{"formula": "the transition state of the gas-phase protolysis WO2Cl2 + HBr → WO2BrCl + HCl", "case": "singlet path", "xc": "ωB97X-D3(BJ)", "d(W–Cl) of the breaking bond [Å]": 2.50, "Mayer bond order of the breaking W–Cl bond": 0.61, "d(H–Br) of the breaking bond [Å]": 1.62, "Mayer bond order of the breaking H–Br bond": 0.56, "bond-forming W···Br distance [Å]": 2.66, "Mayer bond order of the forming W-Br bond": 0.56}
{"formula": "reactant complex (RC) of the protolysis WO(NH2)2Cl2(g) + NH3(g) → WO(NH2)3Cl(g) + HCl(g)", "case": "singlet state", "xc": "ωB97X-D3(BJ)", "scissile W–Cl bond distance [Å]": 2.39, "Mayer bond order of the W–Cl bond broken in the reaction": 0.89, "scissile H–N bond distance [Å]": 1.02, "Mayer bond order of the H–N bond broken in the reaction": 0.96, "W-N internuclear distance for the bond formed in going from reactants to products [Å]": 2.30, "Mayer bond order (MBO) of the W–N bond created during the reaction": 0.46}
{"formula": "vapor-phase conversion of WBr5 and AlCl3 into WBr4Cl and AlBrCl2 by exchange of ligands", "xc": "ωB97X-D3(BJ)", "distance between the newly bonded W and Cl atoms in the first product [Å]": 2.21, "Mayer bond order of the first product's new tungsten–chlorine bond": 1.25, "net atomic charge of W in the first product by Hirshfeld partitioning [e]": 0.41, "r_Al–Br (new bond in product 2) [Å]": 2.22, "Mayer bond order of the new Al-Br bond in the second product": 1.27, "Hirshfeld charge on Al in the second product [e]": 0.51}
{"formula": "post-reaction complex of the ligand exchange WH3Cl2 + SiH4 → WH4Cl + SiH3Cl in the gas phase", "case": "spin doublet", "xc": "ωB97X-D3(BJ)", "scissile W–Cl bond distance [Å]": 3.94, "Mayer bond order of the W–Cl bond broken in the reaction": 0.04, "scissile Si–H bond distance [Å]": 2.92, "Mayer bond order of the Si–H bond broken in the reaction": 0.00, "W-H internuclear distance for the bond formed in going from reactants to products [Å]": 1.68, "Mayer bond order (MBO) of the W–H bond created during the reaction": 0.94}
{"formula": "intermediate in the gas-phase ligand-exchange reaction WHCl4 + BH3 → WH2Cl3 + BH2Cl", "case": "doublet, with both the old and the new bonds, off the path", "xc": "ωB97X-V", "scissile W–Cl bond distance [Å]": 2.38, "Mayer bond order of the W–Cl bond broken in the reaction": 0.69, "scissile B–H bond distance [Å]": 1.30, "Mayer bond order of the B–H bond broken in the reaction": 0.50, "W-H internuclear distance for the bond formed in going from reactants to products [Å]": 1.89, "Mayer bond order (MBO) of the W–H bond created during the reaction": 0.40}
{"formula": "reactant complex (RC) of the protolysis W(NH2)Cl5(g) + NH3(g) → W(NH2)2Cl4(g) + HCl(g)", "case": "singlet state", "xc": "ωB97X-D3(BJ)", "scissile W–Cl bond distance [Å]": 2.43, "Mayer bond order of the W–Cl bond broken in the reaction": 0.91, "scissile H–N bond distance [Å]": 1.02, "Mayer bond order of the H–N bond broken in the reaction": 0.93, "W-N internuclear distance for the bond formed in going from reactants to products [Å]": 2.28, "Mayer bond order (MBO) of the W–N bond created during the reaction": 0.55}